Simulation summary

- orthorhombic NaFeF₃ (sodium iron trifluoride) [#63], (130) surface, terminated by NaF over 2 F: r²SCAN+U magnetic moment within the atomic spheres of the uppermost Fe atoms 3.40 μB
- PbCl2-type calcium fluoride, Y-on-Ca substitution (Y_Ca): r²SCAN with HSE06 band edges zero-phonon line (ZPL) for hole capture at q = 0 9.17 eV, relaxation energy E_rel (hole capture, initial charge 0) 2.14 eV, mean phonon energy ħω for hole capture at q = 0 41 meV, lower-bound estimate of the Huang–Rhys parameter S for hole trapping in charge state 0 51.9, classical energy barrier for hole capture by multiphonon emission at charge 0 5.77 eV, PL band maximum ħω_max for radiative capture of a VBM hole in charge state 0 7.03 eV
- X2-YSO, vacancy on the Si sublattice (V_Si): r²SCAN with HSE06 band edges charge-state transition level (0/−1) referenced to the VBM 2.44 eV, charge-state transition level (0/−1) under the CBM 4.07 eV, charge-state transition level (−1/−2) referenced to the VBM 2.80 eV, charge-state transition level (−1/−2) under the CBM 3.71 eV, charge-state transition level (−2/−4) referenced to the VBM 3.26 eV, charge-state transition level (−2/−4) under the CBM 3.25 eV
- Bi2(SeO3)2(SeO4) [C2/c]: r2SCAN shortest Se–O distance 1.65 angstrom, shortest Bi–O distance 2.21 angstrom